Computed values

Q: What does HISS give for TiAgF₆ (P1̄, triclinic) (+1.5% biaxial strain in the (001) plane) (remark: without LO-TO splitting)?
A: The ω_max(Γ) is 686 cm⁻¹.

Q: What does PET-MAD-S 1.6 (machine-learned potential) give for zinc cyanamide (R3̄m, rhombohedral) (-1.6% biaxial strain in the (11-20) plane)?
A: The strain energy per atom is 4.592 meV/atom and the mean in-plane stress σ∥ (positive = tensile) is -4.441 GPa.